Pd diffusion along the Σ5 (310)[001] symmetric tilt grain boundary in fcc Cu by r2SCAN meta-GGA (remark: this method missed its lab check) -> relative stability of substitutional Pd (energy above the lowest-energy Pd state there) 0.00 eV, substitutional palladium–copper vacancy pair energy relative to the most stable palladium state there 0.70 eV, energy penalty for Pd as an interstitial or interstitialcy relative to its most stable state there 0.28 eV
interfacial diffusion of Pd at the Ru(0001)/TiN(111) coincidence interface with Ti-terminated TiN, surface cell ratio 16:13, misorientation 13.9°, ε1 = 0.3% and ε2 = 0.3% in TiN by DFT (PBEsol) (remark: the same calculation in r2SCAN missed its lab check; an idealized interface) -> relative stability of substitutional Pd (energy above the lowest-energy Pd state there) 0.00 eV, substitutional palladium–ruthenium vacancy pair energy relative to the most stable palladium state there 1.67 eV